Computed values

At the r2SCAN level, WMoC (P21/c) shows a DOS at EF with SOC of 0.50 per eV per atom.
According to r2SCAN+rVV10, orthorhombic trigallium heptachloride (Pna2₁) has an energy separation ΔE to the next valence band of 0.03 eV.
At the r2SCAN+U level, elpasolite Cs₂NaUCl₆ shows a magnetization of 0.11 T.
At the r2SCAN level, Sr2PaVS6 (P21/c) shows an effective mass of electrons of 5.00 m₀.
At the r2SCAN level, monoclinic RbEu(SeO₄)₂ (C2/m) shows an atomic volume of 18.6 Å³/atom.
At the r2SCAN+U level, NaLi2NpCl6 (R3) shows an atomic volume of 23.8 Å³/atom.
According to r2SCAN, La2Ti2O5Se2 (C2/m) has a stiffness matrix element C44 of 43.0 GPa, a stiffness matrix element C55 of 42.6 GPa, a stiffness matrix element C66 of 15.9 GPa, a stiffness matrix element C15 of -6.0 GPa, a stiffness matrix element C25 of -0.9 GPa and a stiffness matrix element C35 of -5.6 GPa.
At the r2SCAN+rVV10 level, tetragonal BaAuTe₂ (I4̄2d) shows a bulk modulus B of 42 GPa.
At the HSE06 level, orthorhombic KSr₂UO₅ (Immm) shows a theoretical direct band gap of 3.61 eV.
At the r2SCAN level, orthorhombic Rh₅Sb (Cmmm) shows an ε″ (interband, 3 eV) of 19 and an ε″ (interband, 5 eV) of 6.4.
At the r2SCAN+rVV10 level, monoclinic Bi₃Se₃S (P2₁/m) shows a Drude plasma energy ħΩ_p of 3.62 eV, a root-mean-square Fermi velocity of 6.31 ×10⁵ m/s, an interconnect figure of merit ρλ of 26.1 ×10⁻¹⁶ Ω m², a min. plasma freq. of 1.74 eV, a largest principal value of ωp of 4.85 eV and a figure of merit ρλ along the optimal transport axis of 16.2 ×10⁻¹⁶ Ω m².
At the r2SCAN+rVV10 level, HfNbSe4 (P2/m) shows an ε″ (interband, 3 eV) of 3.6 and an ε″ (interband, 5 eV) of 8.7.
At the r2SCAN level, NiPd2Pt3 (C2/c) shows a magnetic moment of 0.46 μ_B/atom.
According to r2SCAN, Fe3Co4Si (I4/mmm) has a magnetic moment of 1.97 μ_B/atom.
At the r2SCAN+U shifted to the HSE06 gap level, tetragonal MnInTaO₆ (P4₂nm) shows a direct absorption onset at α = 1 μm⁻¹ of 3.26 eV, a theoretical absorption onset relative to the band gap of 0.46 eV, a direct absorption onset at α = 10 μm⁻¹ of 3.64 eV, a 589 nm absorption coefficient due to k-conserving transitions of 0.00 per μm and a photovoltaic efficiency limit of a 0.5 μm film from direct optical transitions of 2.5 %.
According to r2SCAN, hexagonal CaLaPd₄Ge₂ (P6̄m2) has a heat of formation of -0.76 eV per atom.
According to r2SCAN+U, monoclinic Co₈O₂(TeO₆)(AsO₄)₂ (P2₁/c) has a Te 5s orbital occupancy per atom of 0.7, a VBM-referenced center of mass of the occupied Te 5s partial DOS of -11.17 eV, a Te 5p orbital occupancy per atom of 1.2, a VBM-referenced center of mass of the occupied Te 5p partial DOS of -7.23 eV, an O 2p orbital occupancy per atom of 5.1 and a VBM-referenced center of mass of the occupied O 2p partial DOS of -4.02 eV.
According to r2SCAN, orthorhombic Rh₅Al₆ (Immm) has a stiffness matrix element C11 of 335 GPa, a stiffness matrix element C12 of 114 GPa, a stiffness matrix element C13 of 104 GPa, a stiffness matrix element C22 of 357 GPa, a stiffness matrix element C23 of 111 GPa and a stiffness matrix element C33 of 316 GPa.
According to r2SCAN, orthorhombic SrSeF (Immm) has a Drude plasma energy ħΩ_p of 0.83 eV, a root-mean-square Fermi velocity of 2.80 ×10⁵ m/s, an interconnect figure of merit ρλ of 249 ×10⁻¹⁶ Ω m², a min. plasma freq. of 0.06 eV, a largest principal value of ωp of 1.37 eV and a figure of merit ρλ along the optimal transport axis of 101 ×10⁻¹⁶ Ω m².
At the r2SCAN level, monoclinic In₆Sn₂Bi (C2/c) shows a Sn 5p orbital occupancy per atom of 2.4, an EF-referenced center of mass of the occupied Sn 5p partial DOS of -2.77 eV, a Bi 6s orbital occupancy per atom of 1.7, an EF-referenced center of mass of the occupied Bi 6s partial DOS of -10.75 eV, a Bi 6p orbital occupancy per atom of 3.1 and an EF-referenced center of mass of the occupied Bi 6p partial DOS of -2.65 eV.
At the r2SCAN+rVV10 level, orthorhombic La₂AuGaTe₅ (Cmc2₁) shows an atomic volume of 30.9 Å³/atom.
At the r2SCAN level, RuIn2 (P4/mmm) shows a Drude plasma energy ħΩ_p of 5.90 eV, a root-mean-square Fermi velocity of 8.22 ×10⁵ m/s, an interconnect figure of merit ρλ of 11.8 ×10⁻¹⁶ Ω m², a min. plasma freq. of 5.07 eV, a largest principal value of ωp of 6.28 eV and a figure of merit ρλ along the optimal transport axis of 10.7 ×10⁻¹⁶ Ω m².
According to r2SCAN, orthorhombic TlNiUS₃ (Cmcm) has a magnetic moment of 0.17 μ_B/atom.
At the r2SCAN+rVV10 level, monoclinic Cu₂Ga₂Te₃S (C2) shows a stiffness matrix element C46 of -0.3 GPa.